Simulation summary

gas-phase silyl group transfer between MoOCl3 and SiH2Cl2 producing MoO(SiHCl2)Cl2 and HCl
functional: ωB97M-V//ωB97X-D3(BJ)
remark: not checked against measurements
ΔH_rxn at 298 K: 55.0 kJ/mol
Gibbs free energy of the products relative to the reactants at 100 °C and 1 bar: 63.9 kJ/mol
Gibbs free energy of the products relative to the reactants at 200 °C and 1 bar: 66.9 kJ/mol
Gibbs free energy of the products relative to the reactants at 300 °C and 1 bar: 69.9 kJ/mol
Gibbs free energy of the products relative to the reactants at 400 °C and 1 bar: 72.9 kJ/mol

bimolecular gas-phase addition step HF + RuOF4 → Ru(OH)F5
functional: PBE0-D3(BJ)//ωB97X-D3(BJ)
remark: not checked against measurements; spin-contaminated
ΔH_rxn at 298 K: 64.0 kJ/mol

gas-phase oxidative insertion of Ir(Me-amd)(CO)2 into CH4 to form IrH(Me-amd)(CH3)(CO)2, Me-amd: N,N'-dimethylacetamidinate
functional: r²SCAN-D4//ωB97X-D3(BJ)
remark: the same calculation in ωB97M-V missed its lab check on transition metals' reaction enthalpies
ΔH_rxn at 298 K: 40.3 kJ/mol

exchange reaction SiH3N(CH3)2(g) + SiF4(g) → SiH2FN(CH3)2(g) + SiHF3(g)
functional: r²SCAN-D4//ωB97X-D3(BJ)
remark: not checked against measurements
ΔH_rxn at 298 K: -10.5 kJ/mol